Simulation summary

- Tb2Pt2Sn (P4/mbm): GGA-PBE atomic volume 22 A^3/atom